{"compound": "adsorbate-free Si(111) (2×2) surface with adatoms and rest atoms", "system": "C atom (in CH3; bonded to 3 H, and to Si of the surface) of reacted GaMe3 (split into C2H6Ga (on Si) and CH3 (on Si)), coverage 0.65 per nm²", "method": "HSE06 ΔSCF on r2SCAN+rVV10 geometries", "remark": "its lab check passed, but had no case like this; the real surface's full reconstruction is left out; other products may be lower", "E_B(C 1s) (adsorbate-free surface E_vac = 0, calibrated to one experimental line) [eV]": 288.87}
{"compound": "bare Ir(111) surface", "system": "ordered monolayer of the thiol C11H24S (R-SH → RS* + ½ H2, R = undecyl), 3.93 molecules per nm², 1 per cell", "method": "r2SCAN+rVV10 on rev-vdW-DF2 geometries", "remark": "this kind of calculation missed its lab check; such changes were mostly too negative", "WF shift vs. uncoated substrate [eV]": -1.95}
{"compound": "amorphous phase of In-Ga-Zn-O with 2:1:2 cation stoichiometry", "system": "O atom (bonded to 1 In and 2 Ga; 3.01 Å from the defect) at interstitial H (charge -1; as a hydroxyl; nearest metals Zn at 2.3 Å, Zn at 2.4 Å, In at 2.4 Å, Zn at 2.5 Å and Ga at 3.3 Å)", "method": "DFT (r2SCAN)", "remark": "not checked against measurements; a learned potential made the glass; it may ionize in a larger cell; metals trap two of the electrons, and in HSE06 such forms are almost never as stable as charge +1; without the cell's charged background, about 0.2 eV higher per unit of positive charge; with the core hole its sign may differ", "initial-state O 1s core-level shift (CLS) from the mean O binding energy in the defect-free film [eV]": 0.28, "O 1s BE shift (initial state only, same atom, defective minus pristine) [eV]": -0.14}
{"compound": "Al(CH3CH(CH2)CH3)Cl2(ads) on NiAl(100) with outermost Al layer", "method": "optB88-vdW//rev-vdW-DF2", "remark": "the same calculation in rev-vdW-DF2 missed its lab check on binding energies", "harmonic Gibbs free energy of adsorption at 10 Pa and 200 °C [eV]": -1.41, "harmonic Gibbs free energy of adsorption at 10 Pa and 300 °C [eV]": -1.13, "harmonic Gibbs free energy of adsorption at 10 Pa and 400 °C [eV]": -0.85}
{"compound": "clean Cu(100) surface", "system": "surface Cu atom (bonded to 8 Cu, and to Si of the adsorbate; level with the adsorbate-free surface's top heavy atom; one of 2 alike) beside reacted Si2H6 (split into 2 × SiH3 (on Cu)), coverage 0.99 per nm²", "method": "r2SCAN+rVV10", "remark": "other products may be lower", "shortest Cu–Cu bond [Å]": 2.49, "longest Cu–Cu bond length [Å]": 2.57, "Cu–Si bond length to the adsorbate [Å]": 2.44}
{"compound": "4H-SiC(0001), with one H on each top Si atom", "system": "etch step (*C)SiF3 + HF(g) + H2O(g) → *CH + H2O(g) + SiF4(g) (HF breaking the last Si-C back bond, with H2O as the proton's relay; once the site has reacted with 2 HF), 0.98 nm² cell", "method": "HSE06-D3(BJ)//r2SCAN+rVV10", "remark": "may include the relief of strain in an etched pit; on the hexagonally stacked one of this polytype's two terraces", "calculated thin-slab band gap including surface states after the reaction step and removal of any gaseous product [eV]": 3.40, "vacuum-referenced energy of the slab's highest occupied state after reaction and desorption of any volatile product [eV]": -6.39, "lowest unoccupied eigenvalue of the reacted slab, referenced to the vacuum level, with no gas-phase products present [eV]": -2.99}
{"compound": "reaction Ti(CH3)2Cp2* → Ti(CH3)2(Cp)* + (Cp)* on Si-terminated C54-TiSi2(111) precovered with 7.7 CH3 per nm²", "system": "1.82 nm² cell", "method": "r2SCAN+rVV10//rev-vdW-DF2", "remark": "the same calculation in rev-vdW-DF2 missed its lab check on clean surfaces' barriers; the surface itself rearranges; only an estimate, as no saddle converged; it binds differently on the clean surface", "coverage-induced shift of the transition-state energy from its clean-surface value, both relative to the gas phase [eV]": 1.56}
{"compound": "hydroxylated α-Al2O3(0001), with 15.3 bridging OH per nm²", "system": "those unreacted O-H bonds that were held in place (14 per cell) around the step Ru(dmbd)(CO)3 → Ru(dmbd)(CO)2* + CO (dmbd = 2,3-dimethylbutadiene), 1.4 nm² cell", "method": "finite-field PBEsol", "remark": "not checked against measurements; the product may have lower forms; each bond is taken as a local mode", "integrated molar absorption coefficient summed over their IR stretching bands (after the step, field normal to the surface) [km/mol]": 57}
{"compound": "tungsten diffusion along the (11-23)[1-100] symmetric tilt grain boundary in hexagonal close-packed ruthenium", "method": "DFT-PBEsol", "remark": "the same calculation in r2SCAN missed its lab check", "energy of the segregated solute minus that at its most stable site in bulk Ru [eV]": -0.37}
{"compound": "amorphous In-Ga-Zn oxide (In:Ga:Zn = 1:2:1)", "system": "O atom (bonded to 2 Ga and 1 Zn; 2.81 Å from the defect) at interstitial H (charge +1; as a hydroxyl; nearest metals Ga at 2.3 Å, In at 2.6 Å, Ga at 2.8 Å, Ga at 2.8 Å and Ga at 2.9 Å)", "method": "DFT (r2SCAN)", "remark": "such values missed their lab check; a learned potential made the glass", "¹⁷O quadrupolar coupling constant C_Q [MHz]": 4.84, "EFG asymmetry parameter η": 0.75}
{"compound": "clean β-Si3N4(10-10) slab", "system": "Cl atom (bonded to Si of the surface) of reacted SiMe3Cl (split into C3H9Si (on N) and Cl (on Si)), coverage 0.76 per nm²", "method": "r2SCAN ΔSCF on r2SCAN+rVV10 geometries", "remark": "its lab check passed, but had no case like this; other products may be lower", "E_B(Cl 2p3/2) (adsorbate-free surface E_vac = 0, calibrated to one experimental line) [eV]": 205.39}
{"compound": "amorphous phase of In-Ga-Zn-O with 1:1:2 cation stoichiometry", "system": "In atom (bonded to 5 O; 2.75 Å from the defect) at interstitial H (charge -1; as H on metal; nearest metals Zn at 1.7 Å, In at 2.0 Å, In at 2.8 Å, Zn at 3.1 Å and Ga at 3.4 Å)", "method": "DFT (r2SCAN)", "remark": "not checked against measurements; a learned potential made the glass; usually not the lowest form at this charge; without the cell's charged background, about 0.2 eV higher per unit of positive charge; with the core hole its sign may differ", "initial-state In 1s core-level shift (CLS) from the mean In binding energy in the defect-free film [eV]": -0.38, "In 1s BE shift (initial state only, same atom, defective minus pristine) [eV]": -0.09}
{"compound": "monoclinic ZrO2", "system": "Cl_{O}–Al_{Zr} pair, charge -1, spin 1/2, on the O site with 3 Zr at a mean 2.09 Å, about C1 symmetry, nucleus: Zr with 7 O at 2.05 to 2.30 Å, 3.29 Å from the atom with the most spin", "method": "hybrid DFT (HSE06)", "remark": "hardly checked against measurements for such a metal; much of the isotropic part may be the PAW potential's error; the isotropic part is numerically unsure by about 3 MHz; the orbital term is left out, and may be large; the isotropic part lacks core polarization", "smallest-magnitude principal value of the ⁹¹Zr hyperfine tensor [MHz]": 6.52, "intermediate-magnitude principal value of the ⁹¹Zr hyperfine tensor [MHz]": 9.14, "A(⁹¹Zr) principal value (largest in magnitude) [MHz]": 11.1}
{"compound": "clean Mo(110) surface", "system": "C atom (in C8H20N2Si; bonded to 2 H, N and C; C-N 1.46 Å, C-C 1.52 Å; one of 2 alike) of reacted SiH2(NEt2)2 (split into C8H21N2Si (on Mo) and H (on Mo)), coverage 0.65 per nm²", "method": "RPBE ΔSCF on r2SCAN+rVV10 geometries", "remark": "its lab check passed, but had no case like this; other products may be lower", "C 1s binding energy (referenced to the Fermi level, calibrated to one measured line) [eV]": 285.64}
{"compound": "first intermediate in the aqueous oxidation of the Si-Si bond of SiH2(NH2)-SiH3 (a cluster model of silicon-rich nitride) by H2O2", "system": "3 further explicit waters, etchant at 1 mol/L, multistep oxidation; at this point: with the bond whole", "method": "B3LYP-D4/C-PCM", "Si-Si bond distance (bond to the leaving group) [Å]": 2.337}
{"compound": "orthorhombic Hf0.5Zr0.5O2(100) on amorphous SiO2", "system": "O atom (bonded to 1 Si at 1.61 Å, 1 Zr at 2.17 Å and 1 Hf at 2.49 Å; 2.9 Å from the defect's centre; 0.2 Å into the amorphous SiO2 from the interface) at an O vacancy with added Cl (charge 0; spin moment 1 μB; 0.6 Å into the orthorhombic Hf0.5Zr0.5O2 from the interface) in a stack", "method": "PBEsol ΔSCF on HSE06 geometries", "remark": "atoms' shifts narrowly missed their lab check; one small model of the interface; the alloy is an ordered stand-in; the mean of any spin-split line", "defect-induced shift in the O 1s binding energy of the same atom [eV]": -0.24}